Relaxed structures from a DFT study of a Ga vacancy near the interface of HfO2 on GaN(0001)

They can include metastable forms and reference structures, such as a clean host or a free molecule. Learned potentials proposed many of the starting structures, and made any amorphous part.

A periodic cell (Ga74H4Hf36N75O73, charge -2, net moment 1 μB), relaxed in r2SCAN:
262
Lattice="11.4785 0 0 -0.4415 11.47 0 0.3635 -0.1144 23.3649" pbc="T T T"
N 6.721 0.405 0.084
N 8.951 2.585 0.072
N 5.787 3.342 0.078
N 2.571 3.957 0.098
N 10.983 4.712 0.145
N 4.901 6.356 0.098
N 1.835 7.011 0.114
N 10.248 7.863 0.098
N 0.995 10.239 0.109
N 0.564 1.567 0.184
N 6.997 8.622 0.203
N 4.166 9.332 0.206
N 8.014 5.621 0.265
N 9.328 10.911 0.325
N 3.67 0.957 0.365
Ga 4.378 4.543 0.705
Ga 0.558 8.414 0.694
Ga 8.813 9.065 0.72
Ga 8.483 0.831 0.782
Ga 10.735 2.897 0.812
Ga 7.551 3.77 0.774
Ga 1.269 5.248 0.784
Ga 9.84 6.096 0.822
Ga 5.839 10.064 0.838
Ga 2.797 10.576 0.762
Ga 5.394 1.601 0.878
Ga 2.246 2.185 0.882
Ga 6.63 6.844 0.931
Ga 3.559 7.584 0.864
Ga -0.338 11.365 0.988
N 8.472 0.749 2.75
N 7.581 3.799 2.746
N 4.448 4.555 2.705
N 1.362 5.303 2.746
N 0.517 8.376 2.696
N 8.886 9.122 2.718
N 5.381 1.522 2.805
N 2.27 2.24 2.819
N 10.681 2.988 2.782
N 9.783 6.087 2.773
N 6.669 6.839 2.835
N 3.581 7.602 2.795
N 5.828 9.961 2.791
N 2.731 10.65 2.754
N -0.373 11.399 2.882
Ga 6.716 0.257 3.431
Ga 3.609 0.962 3.408
Ga 8.907 2.522 3.413
Ga 5.801 3.319 3.392
Ga 2.699 4.043 3.397
Ga 11.092 4.788 3.412
Ga 8.026 5.573 3.426
Ga 4.89 6.317 3.419
Ga 1.802 7.088 3.394
Ga 10.23 7.88 3.383
Ga 7.134 8.649 3.406
Ga 4.059 9.398 3.4
Ga 0.984 10.121 3.426
Ga 9.311 10.897 3.416
Ga 0.508 1.734 3.464
N 5.813 3.293 5.34
N 2.707 4.048 5.348
N 1.817 7.097 5.348
N 10.223 7.872 5.348
N 6.708 0.226 5.369
N 3.605 0.975 5.354
N 0.502 1.747 5.401
N 8.906 2.515 5.373
N 11.099 4.805 5.37
N 8.022 5.577 5.37
N 4.915 6.337 5.357
N 7.14 8.635 5.353
N 4.05 9.387 5.353
N 0.956 10.143 5.373
N 9.33 10.913 5.366
Ga 8.468 0.726 6.022
Ga 5.375 1.498 5.976
Ga 2.281 2.257 5.992
Ga 10.667 3.033 6.043
Ga 7.578 3.793 6.003
Ga 4.478 4.555 5.988
Ga 1.386 5.322 6.023
Ga 9.788 6.092 6.021
Ga 6.684 6.856 6.003
Ga 3.583 7.605 6.008
Ga 0.503 8.363 6.032
Ga 8.898 9.133 6.027
Ga 5.814 9.902 5.997
Ga 2.725 10.658 5.999
Ga 11.101 11.421 6.006
N 5.385 1.477 7.911
N 2.284 2.253 7.933
N 7.585 3.789 7.949
N 4.488 4.543 7.908
N 6.693 6.866 7.938
N 5.81 9.895 7.936
N 2.716 10.661 7.937
N 11.54 -0.027 7.955
N 8.471 0.714 7.97
N 10.676 3.039 8.009
N 1.394 5.324 7.971
N 9.788 6.093 7.975
N 3.583 7.601 7.951
N 0.494 8.375 7.971
N 8.9 9.146 7.977
Ga 5.801 3.264 8.55
Ga 6.69 0.197 8.588
Ga 3.62 0.979 8.552
Ga 0.536 1.741 8.608
Ga 8.895 2.5 8.592
Ga 2.735 4.044 8.558
Ga 8.005 5.593 8.596
Ga 4.916 6.332 8.628
Ga 7.13 8.64 8.631
Ga 4.042 9.364 8.575
Ga 0.942 10.162 8.579
Ga 9.357 10.914 8.647
Ga 11.115 4.848 8.663
Ga 1.837 7.118 8.704
Ga 10.21 7.873 8.664
N 6.709 0.187 10.53
N 3.635 0.994 10.478
N 5.818 3.206 10.471
N 2.769 4.028 10.491
N 8.017 5.576 10.535
N 5.006 6.238 10.483
N 4.088 9.614 10.476
N 0.917 10.188 10.515
N 0.565 1.751 10.579
N 8.894 2.476 10.56
N 1.68 7.106 10.587
N 10.153 7.892 10.615
N 7.122 8.662 10.579
N 9.376 10.927 10.609
N 11.113 4.833 10.66
Ga 7.541 3.789 11.041
Ga 2.37 2.275 11.135
Ga 10.678 3.027 11.076
Ga 4.542 4.554 11.109
Ga 1.51 5.334 11.127
Ga 6.631 6.872 11.126
Ga 0.472 8.415 11.139
Ga 2.668 10.697 11.112
Ga 8.447 0.668 11.161
Ga 5.398 1.465 11.174
Ga 11.573 -0.032 11.27
Ga 9.722 6.114 11.292
Ga 5.806 9.908 11.271
Ga 8.865 9.145 11.355
O 10.602 2.799 12.931
O 7.509 3.7 12.92
H 8.805 9.279 12.904
O 2.497 11.049 12.887
O 5.389 1.261 12.985
O 2.511 2.394 13.035
O 4.809 4.215 12.956
O 2.072 5.273 12.969
O 6.396 6.928 12.988
O 0.535 8.642 13.035
O 0.339 0.086 13.14
O 8.319 0.627 13.082
O 9.246 6.245 13.069
O 5.672 9.959 13.119
O 3.241 8.155 13.473
Hf 1.601 7.098 13.839
Hf 8.81 2.495 13.883
Hf 0.701 1.93 13.991
Hf 6.425 5.146 14.057
Hf 3.916 0.842 14.181
Hf 5.073 8.068 14.159
Hf 3.338 4.37 14.327
Hf 1.262 10.161 14.337
O 4.675 6.056 14.596
Hf 6.864 11.103 14.584
O 11.433 6.006 14.716
O 8.995 4.116 15.041
Hf 9.441 6.204 14.997
O 6.758 9.054 15.01
O 1.887 0.832 15.175
O 1.483 3.42 15.22
O 3.091 10.493 15.214
O 10.461 1.843 15.368
O 2.4 5.93 15.45
O 7.752 1.746 15.505
O 3.994 2.548 15.465
O 1.399 8.269 15.54
O 5.585 0.408 15.558
O 7.431 6.336 15.569
O 6.04 4.126 15.77
O -0.147 10.194 15.787
O 8.533 10.751 15.86
O 9.676 7.969 16.229
O 4.308 8.418 16.187
Hf 0.686 4.98 16.323
Hf 7.817 8.882 16.647
Hf 10.702 0.19 16.664
Hf 6.012 2.258 16.68
Hf 9.365 3.152 16.885
O 9.936 5.27 16.877
Hf 4.214 10.424 16.877
Hf 2.514 2.231 17.023
Hf 2.977 7.179 16.98
Hf -0.017 8.602 17.148
O 6.245 10.195 17.188
O 4.658 5.881 17.296
O 2.413 4.353 17.385
Hf 6.695 5.484 17.399
O 0.838 1.219 17.549
O 7.54 3.468 17.584
O 11.369 3.62 17.607
O 0.647 6.592 17.579
O 3.544 0.541 17.72
O 6.914 7.525 17.906
O 2.03 8.919 17.886
O 9.798 1.446 18.046
O 4.433 2.861 18.097
O 10.638 10.216 18.194
O 6.108 0.95 18.354
O 8.205 9.607 18.678
Hf 3.831 4.77 18.773
O 8.405 5.798 18.841
Hf 10.391 5.633 18.855
O 4.416 9.882 18.882
O 3.069 6.752 19.06
Hf 11.527 2.271 19.181
O 5.873 4.881 19.241
O 10.316 7.663 19.16
Hf 6.384 10.603 19.188
O 2.15 2.692 19.327
Hf 4.325 1.195 19.601
O 10.077 3.731 19.648
Hf 7.952 7.615 19.69
Hf 2.846 8.953 19.713
Hf 9.644 10.503 19.951
O 11.395 0.588 20.321
O 8.359 0.207 20.447
O 6.444 8.941 20.438
O 2.319 10.727 20.371
O 5.545 2.548 20.687
O 1.356 5.118 20.688
O 5.705 0.103 20.759
O 1.321 7.903 20.827
O 3.899 4.731 20.943
O 9.021 8.793 21.04
Hf 6.156 4.452 21.137
O 10.074 5.902 21.1
O 3.994 7.931 21.126
O 6.912 6.484 21.17
O 11.163 9.885 21.248
O 11.691 2.864 21.296
O 7.931 3.45 21.275
Hf 10.813 7.853 21.302
O 2.963 1.492 21.352
Hf 2.155 3.352 21.405
Hf 2.614 6.452 21.386
Hf 7.081 1.376 21.512
Hf 1.43 -0.033 21.625
Hf 9.997 3.933 21.67
Hf 5.789 8.027 22.038
H 8.28 5.742 22.637
H 3.992 0.945 22.71
H 9.794 10.794 22.678

A periodic cell (Ga74H4Hf36N75O73, charge -2, net moment 1 μB), relaxed in r2SCAN:
262
Lattice="11.4785 0 0 -0.4415 11.47 0 0.3635 -0.1144 23.3649" pbc="T T T"
N 6.712 0.4 0.081
N 8.938 2.58 0.061
N 5.779 3.337 0.07
N 2.561 3.955 0.101
N 10.972 4.712 0.134
N 4.896 6.349 0.094
N 1.828 7.009 0.116
N 10.241 7.86 0.096
N 0.986 10.236 0.11
N 0.556 1.564 0.173
N 6.991 8.618 0.205
N 4.16 9.327 0.209
N 8.006 5.618 0.261
N 9.319 10.906 0.322
N 3.66 0.953 0.362
Ga 4.369 4.537 0.705
Ga 0.551 8.411 0.697
Ga 8.806 9.06 0.724
Ga 8.475 0.825 0.779
Ga 10.721 2.895 0.8
Ga 7.543 3.766 0.77
Ga 1.259 5.247 0.785
Ga 9.83 6.093 0.821
Ga 5.831 10.06 0.842
Ga 2.788 10.571 0.763
Ga 5.384 1.595 0.874
Ga 2.236 2.182 0.882
Ga 6.622 6.838 0.933
Ga 3.551 7.579 0.866
Ga -0.349 11.362 0.986
N 8.46 0.741 2.745
N 7.568 3.792 2.742
N 4.435 4.546 2.704
N 1.348 5.297 2.746
N 0.503 8.37 2.698
N 8.87 9.115 2.719
N 5.368 1.513 2.802
N 2.257 2.235 2.817
N 10.669 2.983 2.772
N 9.767 6.08 2.771
N 6.654 6.831 2.835
N 3.567 7.594 2.796
N 5.815 9.951 2.794
N 2.717 10.643 2.753
N -0.388 11.395 2.879
Ga 6.704 0.248 3.428
Ga 3.593 0.956 3.408
Ga 8.896 2.514 3.407
Ga 5.79 3.31 3.391
Ga 2.684 4.037 3.399
Ga 11.077 4.782 3.412
Ga 8.01 5.566 3.427
Ga 4.876 6.307 3.418
Ga 1.786 7.081 3.4
Ga 10.213 7.873 3.383
Ga 7.12 8.638 3.413
Ga 4.043 9.391 3.4
Ga 0.968 10.117 3.426
Ga 9.298 10.89 3.417
Ga 0.494 1.729 3.463
N 5.799 3.278 5.339
N 10.198 7.865 5.343
N 6.694 0.21 5.363
N 3.583 0.967 5.354
N 0.49 1.74 5.397
N 8.895 2.502 5.363
N 2.689 4.042 5.351
N 11.079 4.801 5.366
N 7.997 5.569 5.371
N 4.893 6.322 5.355
N 1.794 7.089 5.356
N 7.117 8.616 5.364
N 4.027 9.377 5.351
N 0.934 10.138 5.371
N 9.312 10.901 5.366
Ga 8.453 0.716 6.019
Ga 5.358 1.479 5.966
Ga 2.264 2.254 6.002
Ga 10.654 3.028 6.045
Ga 7.571 3.78 5.997
Ga 4.462 4.539 5.988
Ga 1.362 5.309 6.037
Ga 9.765 6.086 6.022
Ga 6.653 6.837 6.018
Ga 3.566 7.594 6.002
Ga 0.472 8.36 6.024
Ga 8.876 9.123 6.034
Ga 5.791 9.889 5.996
Ga 2.7 10.649 6
Ga 11.081 11.419 6.011
N 5.367 1.444 7.898
N 2.27 2.258 7.944
N 7.588 3.768 7.938
N 4.487 4.514 7.91
N 3.562 7.584 7.944
N 5.776 9.874 7.931
N 2.682 10.649 7.937
N 11.516 -0.028 7.959
N 8.453 0.698 7.964
N 10.67 3.035 7.991
N 1.369 5.314 7.987
N 9.745 6.097 7.962
N 6.63 6.837 7.97
N 0.443 8.377 7.965
N 8.862 9.133 7.987
Ga 3.597 0.97 8.55
Ga 5.813 3.222 8.511
Ga 6.679 0.17 8.579
Ga 0.515 1.747 8.614
Ga 8.909 2.48 8.591
Ga 2.723 4.044 8.596
Ga 7.98 5.576 8.598
Ga 4.856 6.292 8.633
Ga 1.783 7.124 8.636
Ga 7.09 8.622 8.63
Ga 4.005 9.355 8.582
Ga 0.908 10.159 8.59
Ga 11.074 4.855 8.725
Ga 10.168 7.855 8.677
Ga 9.336 10.902 8.655
N 5.942 3.072 10.425
N 6.709 0.12 10.519
N 3.611 1.003 10.471
N 2.911 4.051 10.518
N 7.865 5.58 10.535
N 1.775 7.279 10.521
N 4.036 9.589 10.482
N 0.873 10.199 10.525
N 0.563 1.776 10.584
N 8.928 2.414 10.551
N 10.892 4.856 10.608
N 4.772 6.142 10.572
N 10.13 7.868 10.639
N 7.06 8.614 10.574
N 9.358 10.899 10.618
Ga 7.627 3.738 11.016
Ga 5.397 1.372 11.147
Ga 2.357 2.332 11.127
Ga 10.697 3.086 11.079
Ga 4.743 4.296 11.14
Ga 6.494 6.852 11.121
Ga 2.632 10.704 11.098
Ga 8.435 0.644 11.164
Ga 2.783 5.907 11.178
Ga 0.437 8.423 11.163
Ga 11.551 -0.006 11.281
Ga 9.628 6.079 11.304
Ga 5.762 9.873 11.275
Ga 8.823 9.118 11.351
O 10.627 2.81 12.946
O 7.576 3.664 12.885
H 8.746 9.251 12.901
O 2.509 11.013 12.889
O 5.394 1.256 12.961
O 2.55 2.326 13.009
O 4.978 4.232 13.007
O 2.487 5.437 12.991
O 6.36 6.947 12.967
O 8.326 0.631 13.093
O 9.069 6.183 13.11
O 0.544 8.619 13.051
O 5.678 9.963 13.126
O 0.348 0.099 13.156
O 3.26 8.154 13.47
Hf 8.854 2.482 13.893
Hf 1.621 7.085 13.883
Hf 0.764 1.974 13.963
Hf 6.646 5.188 14.039
Hf 3.92 0.842 14.15
Hf 5.083 8.099 14.184
Hf 1.262 10.167 14.34
Hf 3.614 4.47 14.476
O 11.466 5.94 14.643
Hf 6.888 11.1 14.597
O 4.826 6.113 14.671
O 8.876 4.151 15.039
Hf 9.491 6.217 15.018
O 6.786 9.052 15.008
O 1.889 0.853 15.188
O 1.568 3.452 15.179
O 3.087 10.511 15.228
O 10.468 1.901 15.384
O 5.604 0.405 15.538
O 7.772 1.746 15.528
O 4.046 2.516 15.487
O 2.451 5.966 15.487
O 7.489 6.389 15.622
O 1.409 8.276 15.561
O 6.001 4.148 15.704
O -0.134 10.202 15.803
O 8.554 10.742 15.862
O 9.706 7.969 16.23
O 4.303 8.445 16.211
Hf 0.733 4.954 16.305
Hf 10.713 0.212 16.649
Hf 6.012 2.264 16.653
Hf 7.825 8.858 16.652
O 9.986 5.249 16.839
Hf 9.355 3.162 16.885
Hf 4.235 10.456 16.876
Hf 2.521 2.214 17.007
Hf 2.969 7.216 17.02
Hf -0.008 8.622 17.18
O 6.27 10.195 17.177
O 4.638 5.876 17.305
O 2.44 4.329 17.366
Hf 6.67 5.506 17.393
O 0.845 1.215 17.558
O 7.512 3.501 17.557
O 11.404 3.613 17.591
O 0.662 6.581 17.556
O 3.535 0.538 17.735
O 6.878 7.539 17.929
O 2.001 8.924 17.931
O 9.798 1.466 18.038
O 4.447 2.861 18.102
O 10.627 10.244 18.192
O 6.092 0.931 18.324
O 8.21 9.592 18.682
Hf 3.826 4.756 18.786
Hf 10.421 5.655 18.83
O 8.434 5.832 18.784
O 4.425 9.871 18.872
O 3.067 6.746 19.082
O 10.373 7.687 19.143
Hf 11.532 2.281 19.174
O 5.871 4.9 19.249
Hf 6.39 10.598 19.182
O 2.154 2.719 19.333
Hf 4.33 1.206 19.599
O 10.081 3.755 19.618
Hf 7.949 7.614 19.696
Hf 2.857 8.971 19.74
Hf 9.647 10.509 19.95
O 11.402 0.594 20.315
O 8.361 0.212 20.437
O 6.447 8.947 20.45
O 2.335 10.74 20.392
O 5.712 0.109 20.747
O 5.558 2.552 20.677
O 1.347 5.13 20.692
O 1.331 7.917 20.845
O 3.894 4.723 20.952
O 9.029 8.787 21.03
Hf 6.15 4.456 21.146
O 10.065 5.919 21.07
O 3.999 7.932 21.134
O 6.919 6.484 21.169
O 11.162 9.893 21.248
O 11.675 2.871 21.285
O 7.933 3.462 21.266
Hf 10.823 7.859 21.303
O 2.96 1.506 21.352
Hf 2.142 3.357 21.411
Hf 2.615 6.453 21.388
Hf 7.085 1.379 21.512
Hf 1.426 -0.022 21.63
Hf 9.99 3.949 21.649
Hf 5.792 8.026 22.045
H 8.268 5.743 22.635
H 3.981 0.942 22.708
H 9.786 10.784 22.676

A periodic cell (Ga74H4Hf36N75O73, charge -2, net moment 1 μB), relaxed in r2SCAN:
262
Lattice="11.4785 0 0 -0.4415 11.47 0 0.3635 -0.1144 23.3649" pbc="T T T"
N 6.72 0.401 0.084
N 8.95 2.582 0.073
N 5.785 3.337 0.079
N 2.571 3.952 0.1
N 10.983 4.708 0.146
N 4.9 6.351 0.098
N 1.834 7.007 0.114
N 10.246 7.859 0.098
N 0.994 10.234 0.107
N 0.564 1.563 0.184
N 6.996 8.617 0.204
N 4.165 9.327 0.205
N 8.013 5.617 0.266
N 9.327 10.907 0.325
N 3.67 0.953 0.364
Ga 4.378 4.539 0.706
Ga 0.557 8.41 0.694
Ga 8.812 9.06 0.721
Ga 8.482 0.826 0.781
Ga 10.734 2.893 0.812
Ga 7.549 3.766 0.775
Ga 1.269 5.244 0.785
Ga 9.84 6.092 0.822
Ga 5.838 10.06 0.837
Ga 2.796 10.571 0.761
Ga 5.393 1.596 0.879
Ga 2.245 2.18 0.882
Ga 6.628 6.84 0.932
Ga 3.558 7.579 0.865
Ga -0.338 11.361 0.988
N 8.473 0.744 2.749
N 7.581 3.795 2.747
N 4.449 4.551 2.707
N 1.363 5.298 2.748
N 0.518 8.372 2.696
N 8.887 9.117 2.719
N 5.381 1.518 2.806
N 2.271 2.235 2.82
N 10.682 2.984 2.783
N 9.783 6.083 2.774
N 6.669 6.835 2.837
N 3.581 7.598 2.795
N 5.829 9.957 2.79
N 2.731 10.645 2.752
N -0.372 11.394 2.882
Ga 6.717 0.252 3.431
Ga 3.609 0.956 3.409
Ga 8.908 2.516 3.413
Ga 5.802 3.314 3.392
Ga 2.699 4.037 3.397
Ga 11.092 4.784 3.412
Ga 8.026 5.569 3.425
Ga 4.89 6.313 3.42
Ga 1.802 7.085 3.395
Ga 10.231 7.876 3.384
Ga 7.135 8.646 3.405
Ga 4.059 9.395 3.4
Ga 0.986 10.116 3.427
Ga 9.312 10.893 3.416
Ga 0.509 1.728 3.465
N 5.814 3.288 5.342
N 2.707 4.042 5.35
N 1.819 7.093 5.35
N 10.226 7.868 5.349
N 4.053 9.383 5.349
N 6.71 0.221 5.367
N 3.607 0.969 5.354
N 0.504 1.742 5.401
N 8.908 2.51 5.373
N 11.1 4.8 5.371
N 8.024 5.572 5.371
N 4.915 6.334 5.361
N 7.142 8.632 5.353
N 0.96 10.138 5.373
N 9.332 10.909 5.366
Ga 8.469 0.72 6.023
Ga 5.376 1.49 5.978
Ga 2.284 2.249 5.994
Ga 10.669 3.027 6.043
Ga 7.58 3.788 6.001
Ga 4.477 4.548 5.983
Ga 1.387 5.318 6.023
Ga 9.791 6.089 6.019
Ga 6.688 6.854 5.996
Ga 3.582 7.61 6.01
Ga 0.506 8.36 6.034
Ga 8.901 9.13 6.027
Ga 5.814 9.898 6.003
Ga 2.729 10.651 6.007
Ga 11.105 11.415 6.008
N 5.386 1.472 7.912
N 2.288 2.247 7.934
N 7.587 3.785 7.949
N 4.489 4.54 7.911
N 6.693 6.864 7.94
N 5.817 9.892 7.932
N 2.721 10.654 7.936
N 11.546 -0.034 7.955
N 8.476 0.711 7.969
N 10.678 3.034 8.008
N 1.393 5.318 7.971
N 9.787 6.09 7.976
N 3.584 7.606 7.952
N 0.5 8.368 7.974
N 8.907 9.142 7.977
Ga 5.804 3.255 8.541
Ga 6.693 0.19 8.594
Ga 3.623 0.965 8.563
Ga 0.539 1.734 8.607
Ga 8.897 2.494 8.591
Ga 2.73 4.035 8.556
Ga 8.007 5.589 8.588
Ga 4.907 6.342 8.56
Ga 7.134 8.65 8.63
Ga 4.053 9.376 8.649
Ga 0.956 10.159 8.586
Ga 9.364 10.912 8.648
Ga 11.113 4.842 8.66
Ga 1.84 7.113 8.704
Ga 10.217 7.872 8.666
N 5.073 6.164 10.446
N 6.729 0.203 10.53
N 3.635 0.993 10.484
N 5.816 3.216 10.466
N 2.753 4.019 10.494
N 7.993 5.581 10.533
N 4.089 9.507 10.511
N 0.941 10.181 10.518
N 0.563 1.748 10.578
N 8.892 2.481 10.56
N 1.683 7.071 10.588
N 10.165 7.888 10.617
N 7.133 8.681 10.577
N 9.391 10.931 10.609
N 11.092 4.826 10.66
Ga 7.542 3.784 11.048
Ga 2.368 2.25 11.137
Ga 10.675 3.016 11.077
Ga 4.51 4.485 11.131
Ga 1.483 5.312 11.136
Ga 6.677 6.917 11.146
Ga 0.497 8.411 11.135
Ga 2.739 10.637 11.103
Ga 8.455 0.666 11.162
Ga 5.396 1.448 11.166
Ga 5.751 9.916 11.244
Ga 11.597 -0.044 11.267
Ga 9.718 6.119 11.294
Ga 8.878 9.158 11.354
O 10.601 2.799 12.932
O 7.502 3.704 12.923
H 8.815 9.275 12.904
O 2.496 11.053 12.878
O 5.394 1.274 12.983
O 2.508 2.397 13.037
O 4.798 4.219 12.959
O 2.066 5.266 12.972
O 6.363 6.934 12.974
O 0.529 8.634 13.034
O 0.342 0.082 13.142
O 8.326 0.629 13.084
O 9.22 6.245 13.066
O 5.679 9.971 13.12
O 3.22 8.161 13.491
Hf 1.588 7.092 13.843
Hf 8.808 2.495 13.884
Hf 0.699 1.924 13.992
Hf 6.42 5.152 14.066
Hf 3.915 0.839 14.17
Hf 5.057 8.087 14.158
Hf 3.329 4.367 14.341
Hf 1.269 10.158 14.326
O 4.669 6.063 14.594
Hf 6.856 11.096 14.567
O 11.423 5.998 14.713
O 8.996 4.118 15.039
Hf 9.435 6.204 14.998
O 6.754 9.049 15.011
O 1.891 0.833 15.176
O 1.478 3.419 15.22
O 3.095 10.492 15.211
O 10.459 1.841 15.365
O 7.754 1.756 15.51
O 3.991 2.546 15.463
O 2.393 5.926 15.454
O 1.392 8.263 15.543
O 5.588 0.409 15.554
O 7.423 6.332 15.562
O 6.03 4.126 15.765
O -0.142 10.195 15.783
O 8.53 10.749 15.856
O 9.671 7.968 16.225
O 4.303 8.42 16.19
Hf 0.676 4.977 16.326
Hf 7.816 8.889 16.647
Hf 10.698 0.186 16.659
Hf 6.007 2.255 16.677
Hf 9.354 3.147 16.883
O 9.923 5.271 16.878
Hf 4.214 10.429 16.877
Hf 2.51 2.224 17.019
Hf 2.971 7.181 16.98
Hf -0.02 8.603 17.144
O 6.242 10.192 17.19
O 4.65 5.877 17.294
O 2.404 4.346 17.385
Hf 6.687 5.484 17.402
O 0.832 1.22 17.546
O 7.53 3.469 17.584
O 11.357 3.62 17.609
O 0.637 6.588 17.579
O 3.538 0.538 17.721
O 6.915 7.522 17.902
O 2.02 8.915 17.889
O 9.793 1.443 18.043
O 4.429 2.859 18.095
O 10.632 10.214 18.19
O 6.098 0.946 18.35
O 8.2 9.607 18.68
Hf 3.821 4.766 18.773
O 8.396 5.792 18.848
Hf 10.381 5.627 18.856
O 4.411 9.877 18.88
O 3.064 6.749 19.058
Hf 11.523 2.268 19.18
O 5.864 4.882 19.241
O 10.302 7.658 19.163
Hf 6.379 10.601 19.19
O 2.147 2.687 19.329
Hf 4.319 1.196 19.601
O 10.071 3.726 19.651
Hf 7.95 7.614 19.689
Hf 2.841 8.951 19.713
Hf 9.64 10.502 19.95
O 11.392 0.586 20.319
O 8.354 0.207 20.446
O 6.439 8.938 20.438
O 2.316 10.726 20.37
O 5.541 2.547 20.684
O 1.355 5.113 20.685
O 5.699 0.102 20.758
O 1.316 7.898 20.827
O 3.895 4.728 20.944
O 9.016 8.793 21.042
Hf 6.152 4.451 21.136
O 10.073 5.898 21.103
O 3.991 7.926 21.126
O 6.909 6.481 21.17
O 11.161 9.882 21.244
O 11.688 2.86 21.296
O 7.926 3.447 21.276
Hf 10.808 7.851 21.302
O 2.96 1.489 21.354
Hf 2.151 3.349 21.407
Hf 2.609 6.449 21.386
Hf 7.076 1.375 21.513
Hf 1.427 -0.035 21.624
Hf 9.993 3.928 21.672
Hf 5.786 8.023 22.039
H 8.279 5.738 22.639
H 3.992 0.941 22.71
H 9.793 10.788 22.678
